When Mg3Hg3S4Te2 (P3m1) is calculated with HISS, the calculated Eg is 0.87 eV.
When Zn4Cd3S7 (R3m) is calculated with HSE06, the calculated Eg is 2.43 eV.
When CsCl-type InRh is calculated with WC, the calculated Eg is 0.00 eV.
We ran HSE12s on Sr2Au2PSb (Amm2) and found that its calculated Eg is 0.00 eV.
We ran HSE06 on Mn5Al3 (Im-3m) and found that its calculated Eg is 0.00 eV.
When SnNa2MgTe4 (I-4) (lattice fixed to that of MgAg2SnTe4) is calculated with PBEsol, the calculated Eg is 1.53 eV.
We ran r2SCAN+D3(BJ) on AlGaIn2Sb4 (Pmm2) and found that its calculated Eg is 0.41 eV.
We ran LDA on Sr4TeSe3 (Pmmm) and found that its calculated Eg is 1.85 eV.